Calculated properties

Ni2Al3 in No. 164 (D5₁₃ structure, uniaxial tension along [2-1-10], all other stress components relaxed) was studied in r²SCAN, where its true tensile stress (at 15% tensile strain) equals 24.7 GPa.